LaNiO3 (R-3c)
functional: r2SCAN
crystal density: 7.24 g cm⁻³
energy above the convex hull of competing phases: -74 meV/atom
atomization energy per atom: 5.91 eV per atom
experiment: density 7.212 g/cm³ (perovskite, from unit-cell volume)

Ni3Al2 (R-3m)
functional: r2SCAN
crystal density: 6.68 g cm⁻³
energy above the convex hull of competing phases: 31 meV/atom
atomization energy per atom: 4.78 eV per atom
Fermi-level density of states: 0.55 per eV per atom